Calculated properties

PET-OMat-S+D3(BJ) (machine-learned potential) run on MoSeTe [P-3m1, trigonal] finished: cell volume per atom = 22.0 Å³/atom
MACE-MPA-0 (machine-learned potential) run on O9Sr3Ti2Zr [Cmmm, orthorhombic] finished: cell volume per atom = 13.1 Å³/atom